* Mg in place of Ga at the 180° domain wall on (10-10) in wurtzite GaN, the zigzag inversion boundary IDB*, charge -1, one defect per 99 Å² of wall, wall moving held flat: r2SCAN+rVV10 (remark: not checked against measurements; uncorrected for its images' field, which can attract the wall) domain-wall step barrier through the defect, easier direction 3.376 eV, energy barrier for the domain wall to step through the defect in the harder direction 3.570 eV, overall energy barrier for the domain wall to pass the defect, easier direction 3.561 eV, overall activation energy for the domain wall to cross the defect, harder direction 3.570 eV
* Y in place of Zr at the 180° domain wall on (010) in polar orthorhombic (Pca21) ZrO2, with the tetragonal pattern reversed and the polar layers in register, which is locally Pbca, charge -1, defect at (0, 0, 0) of the non-polar parent's cell, one defect per 54 Å² of wall, wall moving with oxygen crossing the cation plane: LDA on r2SCAN+rVV10 geometries (remark: not checked against measurements; uncorrected for its images' field, which can attract the wall) domain-wall step barrier through the defect, easier direction 0.735 eV, energy barrier for the domain wall to step through the defect in the harder direction 0.771 eV, overall energy barrier for the domain wall to pass the defect, easier direction 0.735 eV, overall activation energy for the domain wall to cross the defect, harder direction 0.771 eV
* Hf in place of Ga at the 180° domain wall on (21-30) in wurtzite GaN, an IDB* with a kink every 2½ cells, whose step moves those kinks, charge +1, one defect per 87 Å² of wall: r2SCAN on r2SCAN+rVV10 geometries (remark: not checked against measurements; uncorrected for its images' field, which can attract the wall) domain-wall step barrier through the defect, easier direction 0.805 eV, energy barrier for the domain wall to step through the defect in the harder direction 0.810 eV, overall energy barrier for the domain wall to pass the defect, easier direction 1.247 eV, overall activation energy for the domain wall to cross the defect, harder direction 1.271 eV
* oxygen vacancy located in the (100) 180° domain wall of tetragonal PbTiO₃, SrTiO₃-clamped a and b axes, net charge +2 on the defect, crystal coordinates (0.5, 0, 0.5) in the non-polar parent cell, defect density on the wall 1 per 65 Å², wall moving as a whole flat front: r2SCAN on r2SCAN+rVV10 geometries (remark: not checked against measurements; uncorrected for its images' field, which can attract the wall) domain-wall step barrier through the defect, easier direction 0.437 eV, energy barrier for the domain wall to step through the defect in the harder direction 0.437 eV, overall energy barrier for the domain wall to pass the defect, easier direction 0.567 eV, overall activation energy for the domain wall to cross the defect, harder direction 0.568 eV
* strontium substituted on the zirconium site at the 180° domain wall on (010) in ferroelectric Pca2_1 ZrO₂, tetragonal mode preserved across the wall, polar layers in registry, charge state -2, defect at (0, 0, 0) in the nonpolar parent cell, one defect per 54 Å² of wall, wall motion with O remaining inside its cation tetrahedron: r2SCAN+rVV10 (remark: not checked against measurements; the periodic cell distorts the wall's potential step; the wall slides freely from some places; uncorrected for its images' field, which can attract the wall) domain-wall step barrier through the defect, easier direction 0.126 eV, energy barrier for the domain wall to step through the defect in the harder direction 0.135 eV, overall energy barrier for the domain wall to pass the defect, easier direction 0.279 eV, overall activation energy for the domain wall to cross the defect, harder direction 0.337 eV
* N in place of O at the 180° domain wall on (100) in tetragonal BaTiO3, with a and b clamped to SrTiO3, charge -1, defect at (0.5, 0.5, 0) of the non-polar parent's cell, one defect per 65 Å² of wall, wall moving held flat: PBEsol on r2SCAN+rVV10 geometries (remark: not checked against measurements; uncorrected for its images' field, which can attract the wall) domain-wall step barrier through the defect, easier direction 0.257 eV, energy barrier for the domain wall to step through the defect in the harder direction 0.257 eV, overall energy barrier for the domain wall to pass the defect, easier direction 0.317 eV, overall activation energy for the domain wall to cross the defect, harder direction 0.318 eV
* wurtzite AlN with O replacing N at the 180° domain wall on (101̄0), zigzag IDB* kept flat while moving past a defect of charge +1, one per 93 Å² of wall, crystal biaxially strained by +2% in the basal plane: r2SCAN on r2SCAN+rVV10 geometries (remark: not checked against measurements; uncorrected for its images' field, which can attract the wall) domain-wall step barrier through the defect, easier direction 2.382 eV, energy barrier for the domain wall to step through the defect in the harder direction 2.562 eV, overall energy barrier for the domain wall to pass the defect, easier direction 2.662 eV, overall activation energy for the domain wall to cross the defect, harder direction 2.677 eV
* wurtzite AlN with Ca replacing Al at the 180° domain wall on (101̄0), zigzag inversion domain boundary (IDB*), charge state q = -1, one defect per 93 Å² of wall, planar wall motion: HSE06 on r2SCAN+rVV10 geometries (remark: not checked against measurements; uncorrected for its images' field, which can attract the wall) domain-wall step barrier through the defect, easier direction 3.182 eV, energy barrier for the domain wall to step through the defect in the harder direction 3.493 eV, overall energy barrier for the domain wall to pass the defect, easier direction 3.379 eV, overall activation energy for the domain wall to cross the defect, harder direction 3.493 eV
* lanthanum substituted on the hafnium site at the 180° domain wall on (010) in ferroelectric Pca2_1 Hf₀.₅Zr₀.₅O₂, with the tetragonal pattern kept and the polar layers in register, cations ordered in planes that alternate along c, at -2% biaxial strain across the polar axis, charge -1, defect at (0, 0, 0) of the non-polar parent's cell, one defect per 53 Å² of wall, wall moving with oxygen staying in its cation tetrahedron: PBEsol on r2SCAN+rVV10 geometries (remark: not checked against measurements; the periodic cell distorts the wall's potential step; a lower state, in which the wall leaves or distant rows reverse, isn't counted; corrected for a drift in the clean cell's energy; uncorrected for its images' field, which can attract the wall) domain-wall step barrier through the defect, easier direction 0.209 eV, energy barrier for the domain wall to step through the defect in the harder direction 0.250 eV
* Ta in place of Nb at the 180° domain wall on (11-20) in R3c LiNbO3, the Y wall, charge 0, defect at (0.5, 0.5, 0.5) of the non-polar parent's rhombohedral cell, one defect per 82 Å² of wall: HSE06 on r2SCAN+rVV10 geometries (remark: not checked against measurements) domain-wall step barrier through the defect, easier direction 0.169 eV, energy barrier for the domain wall to step through the defect in the harder direction 0.171 eV, overall energy barrier for the domain wall to pass the defect, easier direction 0.270 eV, overall activation energy for the domain wall to cross the defect, harder direction 0.270 eV, ΔE‡ for motion of the undefected domain wall, same area of wall 0.219 eV
* iron–oxygen vacancy pair (Fe on the Ti site) located at the 180° (100) domain boundary in tetragonal BaTiO₃, a and b axes locked to SrTiO₃, migration of a wall held planar, one defect pair per 65 Å² of wall, overall charge +1, nonpolar parent-cell positions (0.5, 0.5, 0.5) and (0.5, 0.5, 0): PBEsol on r2SCAN+rVV10 geometries (remark: not checked against measurements; the defect partly reverses its neighbours; uncorrected for its images' field, which can attract the wall) domain-wall step barrier through the defect, easier direction 0.146 eV, energy barrier for the domain wall to step through the defect in the harder direction 0.148 eV, overall energy barrier for the domain wall to pass the defect, easier direction 0.337 eV, overall activation energy for the domain wall to cross the defect, harder direction 0.360 eV
* tungsten substituted on the zirconium site at the 180° domain wall on (010) in ferroelectric Pca2_1 ZrO₂, Pbca-type wall (tetragonal X_2⁻ mode changes sign, polar layers in register), net charge +2, defect at fractional position (0, 0, 0) of the nonpolar parent, wall area 54 Å² per defect, wall migration by the shift-across path (O crosses the cation plane): PBEsol on r2SCAN+rVV10 geometries (remark: not checked against measurements; uncorrected for its images' field, which can attract the wall) domain-wall step barrier through the defect, easier direction 0.839 eV, energy barrier for the domain wall to step through the defect in the harder direction 0.852 eV, overall energy barrier for the domain wall to pass the defect, easier direction 0.924 eV, overall activation energy for the domain wall to cross the defect, harder direction 0.926 eV
* wurtzite ZnO, 180° DW, (213̄0) wall plane, V_O at the wall, array of kinks spaced 2.5 cells apart on an IDB*, wall moves as the kinks move, defect of charge +2, wall area 89 Å²/defect: r2SCAN on r2SCAN+rVV10 geometries (remark: not checked against measurements; uncorrected for its images' field, which can attract the wall) domain-wall step barrier through the defect, easier direction 0.177 eV, energy barrier for the domain wall to step through the defect in the harder direction 0.180 eV, overall energy barrier for the domain wall to pass the defect, easier direction 0.730 eV, overall activation energy for the domain wall to cross the defect, harder direction 0.805 eV
* wurtzite AlN with Mg replacing Al at the 180° domain wall on (213̄0), IDB* with kinks every 2½ cells, wall stepping by motion of these kinks, -2% biaxial strain perpendicular to the polar axis, charge state -1, one defect per 81 Å² of wall area: r2SCAN+rVV10 (remark: not checked against measurements; uncorrected for its images' field, which can attract the wall) domain-wall step barrier through the defect, easier direction 1.136 eV, energy barrier for the domain wall to step through the defect in the harder direction 1.146 eV, overall energy barrier for the domain wall to pass the defect, easier direction 1.428 eV, overall activation energy for the domain wall to cross the defect, harder direction 1.464 eV
* substitutional Nd on the Li site at the 180° (112̄0) domain wall of LiNbO₃ (R3c), Y wall, defect charge +2, fractional position (0.25, 0.25, 0.25) in the non-polar parent's rhombohedral cell, areal density one defect per 82 Å²: HSE06 on r2SCAN+rVV10 geometries (remark: not checked against measurements; uncorrected for its images' field, which can attract the wall) domain-wall step barrier through the defect, easier direction 0.015 eV, energy barrier for the domain wall to step through the defect in the harder direction 0.035 eV, overall energy barrier for the domain wall to pass the defect, easier direction 0.277 eV, overall activation energy for the domain wall to cross the defect, harder direction 0.277 eV
* Nb dopant on the Ti sublattice at the (110)-plane 180° domain wall in tetragonal PbTiO₃, a and b fixed to the SrTiO₃ lattice, q = +1, defect site (0.5, 0.5, 0.5) in the paraelectric reference cell, 91 Å² of wall per defect: PBEsol on r2SCAN+rVV10 geometries (remark: not checked against measurements; uncorrected for its images' field, which can attract the wall) domain-wall step barrier through the defect, easier direction 0.284 eV, energy barrier for the domain wall to step through the defect in the harder direction 0.285 eV, overall energy barrier for the domain wall to pass the defect, easier direction 0.384 eV, overall activation energy for the domain wall to cross the defect, harder direction 0.384 eV